Simulation summary

When Mo on Hf's site in HfO2 (Pca21) is calculated with HSE06 hybrid DFT (remark: less sure for a partly filled d or f shell; the host's gap may be too narrow), the transition level above valence band (+2/+1) is 2.14 eV, the transition level below conduction band (+2/+1) is 3.94 eV, the transition level above valence band (+1/0) is 2.55 eV, the transition level below conduction band (+1/0) is 3.53 eV, the transition level above valence band (0/-1) is 3.94 eV and the transition level below conduction band (0/-1) is 2.13 eV.
When an ordered monolayer of the aminosilane C15H35NSi (O-H* + R-SiMe2(NMe2) → O-SiMe2R* + HNMe2, R = undecyl) on (0001)-oriented α-Al$_2$O$_3$ with a hydroxylated surface (15.3 bridging OH sites/nm²) (2.56 molecules per nm², 2 per cell) is calculated with optB88-vdW on rev-vdW-DF2 geometries (remark: this kind of calculation missed its lab check; such changes were mostly too negative), the change in work function on coating (the step in the vacuum level, with no band bending) is 0.27 eV.